Calculated properties

| Crystal | Space group | Method | Result |
|---|---|---|---|
| La2Sc2Pt2O | I4/mmm | DFT-r2SCAN | field gradient Vzz (La) -4.44 ×10²¹ V/m²; field gradient's asymmetry (La) 0.00; quadrupole coupling size (La) 22.1 MHz; highest NQR line (La) 4.74 MHz; field gradient Vzz (Sc) -1.90 ×10²¹ V/m²; field gradient's asymmetry (Sc) 0.96 |
| GaCl$_{3}$ (gallium(III) chloride) | C2/m, #12 | r²SCAN+rVV10 | field gradient Vzz (Ga) -10.7 ×10²¹ V/m²; field gradient's asymmetry (Ga) 0.83; quadrupole coupling size (Ga) 44.2 MHz; highest NQR line (Ga) 24.5 MHz |
| SrBi2B4O10 | P-1 | DFT-r2SCAN | field gradient Vzz (Sr) -3.62 ×10²¹ V/m²; field gradient's asymmetry (Sr) 0.63; quadrupole coupling size (Sr) 26.7 MHz; highest NQR line (Sr) 4.30 MHz |
| CoZn$_{4}$ | I4/m, #87 | DFT-r2SCAN | field gradient Vzz (Co) 3.89 ×10²¹ V/m²; field gradient's asymmetry (Co) 0.00; quadrupole coupling size (Co) 39.5 MHz; highest NQR line (Co) 8.47 MHz; field gradient Vzz (Zn) -3.55 ×10²¹ V/m²; field gradient's asymmetry (Zn) 0.87 |